compound; case; method; remark; result
(101)-oriented α-cristobalite SiO2 with a single-silanol surface concentration of 4.9 × 10¹⁴ cm⁻²; "Si atom (in C4H12NO3Si; bonded to N and 2 C, and to O of the surface) of the adsorbed product of the step O-SiMe2(NMe2)* + O3 → O-SiMe2(NMeCH2-OOOH)* (earlier: SiMe2(NMe2)2 binds at O-H and loses NMe2 as HNMe2), adsorbed at an areal density of 0.61/nm²"; r2SCAN on r2SCAN+rVV10 geometries; the product may have lower forms; "Bader charge of Si (ground state) 2.97 e; Bader charge of Si (with the core hole, counting its charge) 2.47 e; adsorbate's gain of Bader electrons with the core hole (which overstates the charge transfer) 0.21"
chlorine-passivated Si(100)-2×1 surface with a single Cl on every dimer atom; "surface Si atom (bonded to 3 Si, and to F of the adsorbate; 3.2 Å below the adsorbate-free surface's top heavy atom) beside reacted NF3 (split into N (on Si) and 3 × F (on Si)), adsorbed at an areal density of 0.85/nm²"; r2SCAN on r2SCAN+rVV10 geometries; other products may be lower; "Bader charge of Si (ground state) 0.70 e; Bader charge of Si (with the core hole, counting its charge) -0.37 e"